Simulation summary

W substituting for Si at the coherent interface of C54 TiSi2(001) with O-terminated α-quartz SiO2(0001), substituting for Si 1.6 Å from the interface plane, one solute atom per 0.59 nm², matched at 1:1 surface cells, rotated by 0.1°, SiO2 strained by -2.9% and -3.4%, with a the shortest axis and c the longest by r²SCAN (remark: not checked against measurements; an idealized interface, with no sites tried inside the SiO2; may not be fully relaxed) -> segregation energy from a substitutional site in bulk TiSi2 (negative if bound) -0.91 eV
substitutional Mo on Ti sites at the (113) twin boundary of C54-TiSi₂, Ti replaced by the solute 3.5 Å from the plane of the boundary, one solute every 0.72 nm², axes a, b, c in order of increasing length by r²SCAN (remark: not checked against measurements) -> segregation energy from a substitutional site in bulk TiSi2 (negative if bound) 0.12 eV
tungsten substituted on a Si site at the CSL interface between C54-type TiSi₂(001) and bilayer graphene, substituting on the most compressed Si site, one solute atom per 0.59 nm², matched at 1:4 surface cells, rotated by 0.1°, graphene strained by -2.8% and -3.4%, with a the shortest axis and c the longest by r2SCAN+rVV10 (remark: not checked against measurements; an idealized interface, with no sites tried inside the graphene) -> segregation energy from a substitutional site in bulk TiSi2 (negative if bound) -0.67 eV
Sb substituting for Si at the coincidence interface of C54 TiSi2(001) with N-terminated TiN(111), one solute atom per 1.38 nm², matched at 7:19 surface cells, rotated by 4.2°, TiN strained by -3.1% and -3.6%, with a the shortest axis and c the longest by RPBE (remark: not checked against measurements; an idealized interface, with no sites tried inside the TiN) -> segregation energy from a substitutional site in bulk TiSi2 (negative if bound) (most stable site) -0.86 eV